{"compound": "BaIn4Ge2", "space_group": "P42/mnm, #136", "system": "Sn-for-Ge substitution (Sn_Ge), 1-in-8 replacement", "method": "PET-OMAD-S (machine-learned potential)", "substitutional energy [eV]": -0.1}
{"compound": "Ti3Rh2Pt2", "space_group": "C2/m, #12", "method": "r2SCAN meta-GGA", "a [Å]": 8.536, "unit-cell parameter b [Å]": 3.891, "lattice constant c [Å]": 6.541}
{"compound": "Os3O6Br5Cl", "space_group": "Fmm2", "method": "MACE-MPA-0 (machine-learned potential)", "remark": "doubtful: it includes the strain energy of another functional's geometry", "excess enthalpy over a mechanical mixture of I4/mmm OsO2Cl2 and I4/mmm OsO2Br2 [meV per atom]": -5.773}
{"compound": "In2Al3P2As3", "space_group": "Imm2, #44", "method": "r2SCAN meta-GGA", "E_f [eV/atom]": -0.5}
{"compound": "Mn2Fe", "space_group": "C2/c", "system": "(001) surface, 7.8 Å film", "method": "r²SCAN+rVV10", "remark": "doubtful: it includes the strain energy of another functional's geometry", "E_surf [J/m2]": 3.2}
{"compound": "CuAg3TiTe4", "space_group": "I222, #23", "method": "PET-OMat-S (machine-learned potential)", "E_f [eV/atom]": -0.3}
{"compound": "NbFeCo4", "space_group": "F-43m, #216", "system": "neutral vacancy on the Co sublattice (V_Co), 24-atom cell, μi = μi(pure element)", "method": "OFR2", "remark": "doubtful: it includes the strain energy of another functional's geometry", "energy of formation [eV]": 1.3}
{"compound": "Ti2Pt", "space_group": "I4/mmm, #139", "system": "Co-for-Pt substitution (Co_Pt), 1-in-9 replacement", "method": "r²SCAN+rVV10", "substitutional energy [eV]": 1.8}
{"compound": "Zr3NbCu2", "space_group": "P4/mmm, #123", "system": "neutral vacancy on the Nb sublattice (V_Nb), 24-atom cell, μi = μi(pure element)", "method": "r2SCAN meta-GGA", "energy of formation [eV]": 1.5}
{"compound": "AuAg3In2", "space_group": "P3m1", "system": "Hg substituting for Ag (site 4 of 6), 1 in 24", "method": "r²SCAN+SOC", "D(E) averaged from about 0.4 eV below to about 0.4 eV above EF [states/eV per atom]": 0.319}
{"compound": "SrMg2PtIn(100)", "space_group": "I4mm, #107", "system": "film thickness 10.9 Å", "method": "SOGGA", "D(E) averaged from about 0.2 eV below to about 0.2 eV above EF [states/eV per atom]": 0.582}
{"compound": "ZrPd2Cu(001)", "space_group": "Pmmn, #59", "system": "film thickness 9.7 Å", "method": "r²SCAN+rVV10", "calculated band-gap energy [eV]": 0.0}
{"compound": "ZrTiAg(100)", "space_group": "I4mm, #107", "system": "film thickness 9.3 Å", "method": "r2SCAN meta-GGA", "E_surf [J/m2]": 1.9}
{"compound": "MgCd3Te4", "space_group": "Pmm2, #25", "system": "Ga-for-Cd substitution (Ga_Cd) (site 1 of 2), 1-in-12 replacement", "method": "DFT (PBEsol)", "substitutional energy [eV]": 0.9}
{"compound": "Ga5BN6", "space_group": "P-62m, #189", "method": "r²SCAN+rVV10", "volumetric mass density [g/cm3]": 4.949, "average nearest-neighbor distance [Å]": 1.715, "a [Å]": 5.353, "lattice constant c [Å]": 5.995, "average distance between B and its 3 nearest neighbours [Å]": 1.514, "average distance between Ga and its 3 nearest neighbours [Å]": 1.844}
{"compound": "K2Pb2AsSb", "space_group": "P3m1, #156", "system": "Se-for-Sb substitution (Se_Sb), 1-in-4 replacement", "method": "optB88-vdW", "calculated largest gap near EF [eV]": 0.392, "calculated energy separation between the highest filled and lowest empty states [eV]": 0.000}
{"compound": "rock-salt BaO", "space_group": "Fm-3m", "method": "rigid-ion Morse (force field)", "V/N [Å3/atom]": 21}
{"compound": "ZrTaC2", "space_group": "P4/nmm", "system": "(100) surface, 6.4 Å film", "method": "r2SCAN meta-GGA", "E_surf [J/m2]": 3.4}
{"compound": "La2ScRh4P3", "space_group": "P-4m2, #115", "system": "Sb-for-P substitution (Sb_P) (8-fold site), 1-in-12 replacement", "method": "DFT (PBEsol)", "substitutional energy [eV]": 0.6}
{"compound": "Ge4Sb2Te7", "space_group": "R-3m", "system": "neutral Te-on-Sb antisite, 52-atom cell, from the pure elements", "method": "r²SCAN+rVV10+SOC", "remark": "doubtful: it includes the strain energy of another functional's geometry", "energy of formation [eV]": 1.0}
{"compound": "HfZr3Mo2Ge4", "space_group": "Amm2, #38", "method": "r2SCAN meta-GGA", "D(E) averaged from about 0.4 eV below to about 0.4 eV above EF [states/eV per atom]": 0.335, "excess enthalpy over a mechanical mixture of P4/mbm Hf2MoGe2 and P4/mbm Zr2MoGe2 [meV per atom]": 0.360}
{"compound": "Mg7Y3Ru", "space_group": "P63/mmc, #194", "method": "mBEEF", "D(E) averaged from about 0.4 eV below to about 0.4 eV above EF [states/eV per atom]": 0.604}
{"compound": "A15 trichromium silicide", "system": "Y-for-Cr substitution (Y_Cr), 1-in-24 replacement", "method": "HSE06 hybrid DFT", "D(E) averaged from about 0.4 eV below to about 0.4 eV above EF [states/eV per atom]": 0.465}
{"compound": "Sn5Si7", "space_group": "Pmm2", "system": "neutral Si vacancy (site 4 of 7), 24-atom cell", "method": "mBEEF", "calculated energy separation between the highest filled and lowest empty states [eV]": 0.000}
{"compound": "BaSnBi2", "space_group": "Cmcm, #63", "method": "MACE-MPA-0 (machine-learned potential)", "V/N [Å3/atom]": 36}
{"compound": "In2SeS4", "space_group": "C2/m, #12", "method": "rev-vdW-DF2", "remark": "doubtful: the cell and its end members may not have kept one structure", "excess enthalpy over a mechanical mixture of C2/m In2Se5 and C2/m In2S5 [meV per atom]": -56.53}
{"compound": "RbBaBr3(100)", "space_group": "Pmmn, #59", "system": "film thickness 12.2 Å", "method": "HSE12s", "conduction band minimum below the vacuum level [eV]": 1.3}
{"compound": "NbSn5", "space_group": "Pmma, #51", "system": "neutral O in an interstitial position (O_i), Sn-rich limit, 24-atom supercell", "method": "MACE-MPA-0 (machine-learned potential)", "remark": "doubtful: it relaxed to a cell whose proportions differ from the given one's by over 8%", "energy of formation [eV]": -2.2}
{"compound": "BaSrZnSeO6", "space_group": "F-43m", "method": "HSE06 hybrid DFT", "remark": "doubtful: the cell and its end members may not have kept one structure", "excess enthalpy over a mechanical mixture of Fm-3m Ba2ZnSeO6 and Fm-3m Sr2ZnSeO6 [meV per atom]": 8.965}
{"compound": "NbNiAl2(110)", "space_group": "P4/mmm, #123", "system": "film thickness 4.0 Å", "method": "HSE06 hybrid DFT", "remark": "doubtful", "D(E) averaged from about 0.2 eV below to about 0.2 eV above EF [states/eV per atom]": 0.275}
{"compound": "dititanium carbide", "space_group": "Fd-3m, #227", "method": "HSE06 hybrid DFT", "D(E) averaged from about 0.4 eV below to about 0.4 eV above EF [states/eV per atom]": 0.328}
{"compound": "CoAuAgSn2(11-20)", "space_group": "P3m1, #156", "system": "film thickness 8.7 Å", "method": "HSE06 hybrid DFT", "remark": "doubtful: it includes the strain energy of another functional's geometry", "E_surf [J/m2]": 0.0}